DFT results

formula & symmetry & method & result \\
\hline
Sc2RhPdAl4 & Amm2 & r2SCAN & Sc 3d contribution to N(EF) in states per eV per Sc atom 0.97; Rh 4d contribution to N(EF) in states per eV per Rh atom 0.34; Pd 4d contribution to N(EF) in states per eV per Pd atom 0.15; Al 3p contribution to N(EF) in states per eV per Al atom 0.39 \\
CeYP2 & R-3m & r2SCAN & Ce 5d contribution to N(EF) in states per eV per Ce atom 0.14; Ce 4f contribution to N(EF) in states per eV per Ce atom 2.74; Y 4d contribution to N(EF) in states per eV per Y atom 0.13; P 3p contribution to N(EF) in states per eV per P atom 0.034 \\